| Compound | System | Theory | Remark | Bader charge on C in the ground state [e] | Bader charge on core-ionised C, counting the hole's positive charge [e] | Increase in the adsorbate's Bader electron population with the core hole (an overestimate of the charge transfer) |
|---|---|---|---|---|---|---|
| amorphous SiO2 with 2.1 OSiMe3 and 2.1 OH per nm² | C atom (in C2H4O; bonded to H, O and C, and to C of the surface) of reacted MeCHO (turned into C3H7O (with CH3 from the slab, on Si)), coverage 0.69 per nm² | r²SCAN on r²SCAN+rVV10 geometries | one small patch, and a learned potential made the glass; the surface is metastable, as it has a lower form; other products may be lower | 0.53 | -0.56 | 0.62 |